Task: estimate the r2SCAN result for K2TaBiO6 in Amm2.
Answer: formation energy -2.08 eV/atom